Computed values

| Formula | System | Theory | Remark | Result |
|---|---|---|---|---|
| gaseous SiH2(NHtBu)2⁺ | doublet, cation of: bis(tert-butylamino)silane (BTBAS) | ωB97X-D3(BJ) | - | r(Si-H) (center to ligand) 1.470 Å; center-to-ligand d$_{min}$(Si–N) 1.681 Å; max. central atom-ligand distance d(Si-N) 1.848 Å; θ_H-Si-H 115 deg; smallest H–Si–N bond angle 100 deg; θ$_{max}$(H–Si–N) 117 deg |
| Hf-substituted wurtzite AlN (cation-site fraction 6.25%) with compensating cation vacancies (cation-site fraction 2.08%) | (0001) film, +2% biaxial strain, one Al$_{44}$Hf$_3$N$_{48}$ SQS, single-domain | DFT (r2SCAN) | not checked against measurements | elastic constant C$_{11}$ 337 GPa; elastic constant C$_{12}$ 111 GPa; elastic constant C$_{13}$ 105 GPa; elastic constant C$_{33}$ 269 GPa; elastic constant C$_{44}$ 120 GPa |
| lone ruthenium adatom on a pseudomorphic Pt monolayer film on Ir(111) | - | transition-state theory on r2SCAN+rVV10 | not checked against measurements; the added element's arrangement is assumed; only a scale, as the barrier is under 3 kT | site-to-site jump frequency per path along the easiest direction at 400 °C 1.4e+11 s⁻¹ |
| the gas-phase reaction GaH2Et → GaH2 + Et | - | ωB97M-V//PBE0-D3(BJ) | not checked against measurements | reaction enthalpy for bond cleavage at 298 K 294.5 kJ/mol; ΔG$_{rxn}$ at 298 K and 1 bar 245 kJ/mol; ΔG$_{rxn}$ at 500 K and 1 bar 210 kJ/mol; ΔG$_{rxn}$ at 700 K and 1 bar 177 kJ/mol |